Compound; Space group; System; Functional; Density of states N(E) averaged over approximately E_F ± 0.2 eV [states/eV per atom]
Nb4ZnC2P; P-6m2; -; MS0; 0.297
MgCu2SnS4; P-42m, No. 111; on the lattice of MgCu2SnSe4; GGA-PBEsol; 0.219